First-principles data

bare Mo(110), MoCl5 adsorbed on a full inhibitor layer of ethanethiol (bound by EtSH → C2H5S* + ½ H2; 5.9 per nm²), 1.54 nm² cell
functional: optB88-vdW//r²SCAN+rVV10
remark: not checked against measurements; the adsorbed precursor is ionized, so this holds only at about one per cell
E$_{ads}$ of the molecule (negative = bound): -2.36 eV

H-terminated Si(001)-(2×1) with nonrebonded SB steps, reaction AsH3(g) + H* → AsH2* + H2(g) (exchange with a surface group; the two bonds swap partners) at a surface Si atom at a step's edge, in-plane supercell area 4.73 nm²
functional: transition-state theory on HSE06-D3(BJ)//r²SCAN+rVV10
remark: not checked against measurements
log₁₀ of the rate of crossing the barrier from the gas, per free site, in s⁻¹, at p = 1 Torr and T = 400 °C: -10.3
log₁₀ of the rate of crossing the barrier from the gas, per free site, in s⁻¹, at p = 1 Torr and T = 600 °C: -7.2
log₁₀ of the rate of crossing the barrier from the gas, per free site, in s⁻¹, at p = 1 Torr and T = 800 °C: -5.2
log₁₀ of the rate of crossing the barrier from the gas, per free site, in s⁻¹, at p = 1 Torr and T = 1000 °C: -3.8
log10 k (s⁻¹) for barrier crossing from the adsorbed state, 400 °C: -3.1
log10 k (s⁻¹) for barrier crossing from the adsorbed state, 600 °C: 0.3

the reaction 2 Ni(tmeda)Cl2(g) + 10 Al(CH3)2Cl(g) → Ni2Al3(s) + 7 Al(CH3)Cl2(g) + 2 tmeda(g) + 13 CH3(g), tmeda: tetramethylethylenediamine
functional: CCSD(T) with measured sublimation enthalpies and rev-vdW-DF2's formation energy of the solid
reaction enthalpy at 298 K: 18.13 eV

Cr-doped polar orthorhombic Hf$_{0.5}$Zr$_{0.5}$O$_2$ (Pca2₁) with Cr on 6.25% of cation sites and charge-compensating vacancies on 1.56% of O sites, zero stress, single Hf$_{15}$Zr$_{15}$Cr$_2$O$_{63}$ SQS, single domain, axis 1 ∥ long axis, axis 3 ∥ P (fluorite reference)
functional: PBEsol
remark: not checked against measurements
piezoelectric charge coefficient (d33): -3.0 pm/V
piezoelectric charge coefficient (d31): -2.0 pm/V
piezoelectric charge coefficient (d32): -1.8 pm/V
piezoelectric charge coefficient (d15): -2.8 pm/V
piezoelectric charge coefficient (d24): 7.6 pm/V
effective piezoelectric coefficient d33,f of a clamped film along c: -4.24 pm/V

zinc-blende SiGe (F-43m), interstitial Si, an ordered alloy, charge 0, C1 symmetry, local vibrational mode: the 3rd highest of 4, in a phonon gap
functional: PBEsol at r²SCAN's lattice
remark: its lab check passed, but had no case like this
harmonic wavenumber for a supercell of 64 lattice sites with single-k-point sampling: 300 cm^-1

clean ruthenium (0001) surface, RuO4 adsorbed on a full inhibitor layer of butylphosphonic acid (bound by BuPO3H2 → PC4H10O3* + ½ H2; 5.7 per nm²), in-plane cell area 1.57 nm²
functional: transition-state theory on optB88-vdW//r²SCAN+rVV10
remark: not checked against measurements; each molecule is taken to wait as the bound ion; the adsorbed precursor is ionized, so this holds only at about one per cell; the reference layer relaxed to a lower form; with estimated vibrations
molecular desorption activation energy from the local Arrhenius slope at 250 °C: 1.06 eV
log10(k$_{des}$/s⁻¹) for molecular desorption at 150 °C: 2.7
log10(k$_{des}$/s⁻¹) for molecular desorption at 250 °C: 5.2
log10(k$_{des}$/s⁻¹) for molecular desorption at 350 °C: 6.8

Si(CH$_3$)$_3$* dissociation into Si(CH$_3$)$_2$* and CH$_3$* on the Al-terminated θ-CuAl$_2$(001) surface
functional: optB88-vdW//rev-vdW-DF2
remark: the same calculation in rev-vdW-DF2 missed its lab check
activation barrier relative to the adsorbed reactant: 1.00 eV

amorphous phase of InGaZnO$_4$ (270 K/ps quench), O atom (bonded to 2 In and 2 Zn; 3.14 Å from the defect) at an O vacancy holding two H (charge +2; as one H on metal and a hydroxyl; the missing O was bonded to 3 Zn; nearest metals Zn at 1.8 Å, Zn at 2.2 Å, Zn at 2.5 Å, Zn at 3.2 Å and In at 3.7 Å)
functional: LAK on r²SCAN geometries
remark: such values missed their lab check; a learned potential made the glass
¹⁷O quadrupolar coupling constant C_Q: -1.89 MHz

the aqueous reaction H2O + SiH2(OH)(SiH2F) → SiH3F + SiH2(OH)2, undissociated molecules at 1 mol/L in pure water, no explicit solvent
functional: LC-ωPBE-D3(BJ)/SMD//B3LYP-D4
remark: checked against only a few measurements
change in Gibbs energy on reaction at 25 °C: -113.4 kJ/mol

aqueous cleavage of the Si-Si bond of Si(AsH2)(SiH3)(OH)-SiH3 (a cluster model of silicon with arsenic) by HF, associative pathway, 3 additional explicit waters, etchant concentration 1 mol/L
functional: r²SCAN-D4/SMD//B3LYP-D4
remark: this method missed its lab check; the change with temperature is unreliable
log₁₀(k$_{TST}$/s⁻¹) per bond (80 °C, [etchant] = 1 M): -3.0

the gas-phase oxidative addition Rh(acac)(CO) + N2H4 → Rh(acac)(NH2)2(CO), acac: acetylacetonate
functional: ωB97M-V//ωB97X-D3(BJ)
remark: this method missed its lab check on transition metals' reaction enthalpies
enthalpy change from reactants to products at 298 K: -106.1 kJ/mol
Gibbs free energy of the products relative to the reactants at 100 °C and 1 bar: -45.7 kJ/mol
Gibbs free energy of the products relative to the reactants at 200 °C and 1 bar: -29.4 kJ/mol
Gibbs free energy of the products relative to the reactants at 300 °C and 1 bar: -13.5 kJ/mol
Gibbs free energy of the products relative to the reactants at 400 °C and 1 bar: 2.2 kJ/mol

alpha-cristobalite SiO$_2$ (101) surface, single silanol coverage 4.9 /nm², reaction O-SiMe3* + H2O → O-H* + SiMe3(OH) (inhibitor's displacement; following O-H* + SiMe3(NMe2) → O-SiMe3* + HNMe2; the grafted Si is bonded to one O of the surface), in-plane supercell area 1.63 nm²
functional: r²SCAN+rVV10
ZPE correction to the activation barrier, relative to the adsorbed state: -0.03 eV
ΔZPE of the transition state relative to the separated reactants: 0.08 eV
zero-point correction to E$_{ads}$ before reaction: 0.12 eV
ΔE$_{ZPE}$ of the overall reaction, from separated reactants to separated products: 0.03 eV

cubic Cu (Fm-3m, cubic), He at a vacancy trap site, He in 12-fold Cu coordination
functional: r2SCAN
remark: rough, from a coarse k-mesh
Ω$_{rel}$: 1.2 Å3

orthorhombic PdSi
functional: HSE06
remark: not checked against measurements
combined area of the spin-up and spin-down Fermi surfaces: 22.3 Å⁻²
Fermi velocity averaged over the Fermi surface: 9.78 ×10⁵ m/s
Fermi-level DOS per atom: 0.216 states/(eV atom)

amorphous In-Zn oxide (In:Zn = 1:5), O atom (neighbours Zn at 2.03 Å (which has 3 O), Zn at 2.03 Å (5 O), Zn at 2.05 Å (4 O), Zn at 2.10 Å (4 O), Zn at 2.23 Å (5 O); 2.54 Å from the defect) at interstitial H (charge -1; as H on metal; nearest metals Zn at 1.6 Å, Zn at 1.7 Å, Zn at 2.4 Å, Zn at 2.6 Å and Zn at 3.1 Å)
functional: HSE06 ΔSCF on r²SCAN geometries
remark: not checked against measurements; a learned potential made the glass; usually not the lowest form at this charge; without the cell's charged background, about 0.2 eV higher per unit of positive charge
O 1s binding energy relative to the average for oxygen in the defect-free film: -0.50 eV

isolated neutral Ar–Sn atom pair, most stable electronic state found within the spin-unrestricted approach
functional: scalar-relativistic Hartree-Fock
remark: unlike r2SCAN's
number of excess majority-spin electrons at a distance of 0.4 Å: 2
number of excess majority-spin electrons at a distance of 0.45 Å: 4

L12 MgAg$_3$
functional: HSE06
remark: not checked against measurements
combined area of the spin-up and spin-down Fermi surfaces: 35.3 Å⁻²
Fermi velocity averaged over the Fermi surface: 15.5 ×10⁵ m/s
Fermi-level DOS per atom: 0.251 states/(eV atom)

cubic CoSi$_2$ (Fm-3m, cubic), fluorite phase, relaxed tensile test along [111], constant confining pressure of 4 GPa, σ and ε referenced to the hydrostatically compressed crystal
functional: PBEsol
remark: not checked against measurements; in r2SCAN an instability sets in before the peak
ideal tensile strength (first maximum of the true stress): 37.1 GPa
engineering strain at the peak of the tensile stress–strain curve: 30 %

layer of CH$_3$ adsorbed on the silicon-terminated (210) face of TiSi (indexed with b < c < a), slab cell with a surface area of 0.97 nm²
functional: rev-vdW-DF2
remark: the surface itself rearranges
Φ at 10.3 adsorbates per nm²: 4.17 eV
Δq$_{Bader}$ per adsorbate (mean, negative for electron gain) at 10.3 nm⁻²: -0.60 e

reaction Rh(Me-amd)(CO)2(g) + N2H4(g) → Rh(s) + 4 HCN(g) + 2 CO(g) + 9/2 H2(g), Me-amd: N,N'-dimethylacetamidinate
functional: ωB97M(2) with measured sublimation enthalpies
remark: the same calculation in ωB97M-V missed its lab check
reaction enthalpy at 298 K: 4.89 eV

amorphous In-Ga-Zn-O (In:Ga:Zn = 1:1:2), O atom (bonded to 2 Ga and 1 Zn; 3.99 Å from the defect) at interstitial H (charge -1; as a hydroxyl; nearest metals Ga at 2.3 Å, Zn at 2.4 Å, Zn at 2.5 Å, Zn at 2.5 Å and In at 3.1 Å)
functional: HSE06 on r²SCAN geometries
remark: such values missed their lab check; a learned potential made the glass; it may ionize in a larger cell; metals trap two of the electrons, and in HSE06 such forms are almost never as stable as charge +1
¹⁷O quadrupolar coupling constant C_Q: 3.92 MHz

SiH$_2$F* dissociation to SiHF* + H* on Si-terminated IrSi(011) (cell axes ordered b < a < c)
functional: r²SCAN+rVV10//rev-vdW-DF2
remark: the same calculation in rev-vdW-DF2 missed its lab check; no saddle, as the path falls straight to the products
top of the proposed energy profile, referenced to the adsorbed reactant: 0.31 eV

β-phase Si$_3$N$_4$ (0001) surface with areal densities of 6.0 NH$_2$/nm² and 6.0 NH/nm², band of the scissor of NH2 bonded to Si (2 modes per cell) at the reacting site after the step N-H* + HfCp(NMe2)3 → N-Hf(C5H5)(NMe2)2* + HNMe2, 1.5 nm² per periodic cell
functional: PBEsol
remark: such values missed their lab check in r2SCAN+rVV10; the product may have lower forms
intensity-weighted centroid of the harmonic frequencies: 1454 cm^-1

Cl substituting for Mo at the coincidence interface of tetragonal MoSi2(110) with Ti-terminated TiN(111), one solute atom per 0.71 nm², matched at 4:9 surface cells, rotated by 0.1°, TiN strained by 0.9% and 0.6%
functional: r2SCAN
remark: not checked against measurements; an idealized interface, with no sites tried inside the TiN
segregation energy at the most stable site, relative to a substitutional site in bulk MoSi$_2$ (negative = favorable segregation): -3.35 eV